First-principles data

Compound  Space group  Method  Result
AgAl₂SiSr  Imm2, no. 44  PET-MAD-S 1.6 (machine-learned potential)  arithmetic mean of the Voigt and Reuss shear moduli 43.18 GPa; polycrystalline Young's modulus (Hill) 106.7 GPa; νH 0.236; speed of sound (longitudinal, polycrystalline) 5.303 km s⁻¹; polycrystalline shear wave velocity 3.118 km s⁻¹; Debye temperature ΘD from the average sound velocity 374.4 K
Ag₁₂AuCu  Cmmm, no. 65  EAM (force field)  arithmetic mean of the Voigt and Reuss shear moduli 32.64 GPa; polycrystalline Young's modulus (Hill) 88.97 GPa; highest Gamma-point phonon wavenumber of the calculated cell 176.4 cm-1; mixing enthalpy with respect to I4/mmm Ag₆Cu and I4/mmm Ag₆Au -6.239 meV/atom; νH 0.363; speed of sound (longitudinal, polycrystalline) 3.710 km s⁻¹
B₃C₅Ce₂U₂  Pmm2, no. 25  SevenNet-0 (machine-learned potential)  arithmetic mean of the Voigt and Reuss shear moduli 69.99 GPa; polycrystalline Young's modulus (Hill) 181.2 GPa; highest Gamma-point phonon wavenumber of the calculated cell 1029 cm-1; νH 0.295; speed of sound (longitudinal, polycrystalline) 4.998 km s⁻¹; polycrystalline shear wave velocity 2.696 km s⁻¹
Co₃NiPd  Cmcm, no. 63  MACE-MPA-0 (machine-learned potential)  arithmetic mean of the Voigt and Reuss shear moduli 63.96 GPa; polycrystalline Young's modulus (Hill) 172.1 GPa; νH 0.346; speed of sound (longitudinal, polycrystalline) 5.356 km s⁻¹; polycrystalline shear wave velocity 2.601 km s⁻¹; Debye temperature ΘD from the average sound velocity 379.9 K
Ba2AgSbO6  I4/m  HSE06 hybrid DFT  arithmetic mean of the Voigt and Reuss shear moduli 41.54 GPa; polycrystalline Young's modulus (Hill) 110.9 GPa; elastic tensor component C11 221.6 GPa; elastic tensor component C12 83.61 GPa; elastic tensor component C13 77.78 GPa; elastic tensor component C33 127.2 GPa
CsRbCd2As2  P4mm  DFT (PBEsol)  arithmetic mean of the Voigt and Reuss shear moduli 13.82 GPa; polycrystalline Young's modulus (Hill) 34.19 GPa; elastic tensor component C11 58.39 GPa; elastic tensor component C12 10.24 GPa; elastic tensor component C13 11.94 GPa; elastic tensor component C33 24.50 GPa
Ba₃CaTe₄  P2/c, no. 13  DFT (PBEsol)  arithmetic mean of the Voigt and Reuss shear moduli 18.77 GPa; polycrystalline Young's modulus (Hill) 47.50 GPa; νH 0.265
Pt₂RhTi₃  P4/mmm, no. 123  PET-OMAD-S (machine-learned potential)  arithmetic mean of the Voigt and Reuss shear moduli 64.69 GPa; polycrystalline Young's modulus (Hill) 174.3 GPa; elastic tensor component C11 287.3 GPa; elastic tensor component C12 116.8 GPa; elastic tensor component C13 152.3 GPa; elastic tensor component C33 304.5 GPa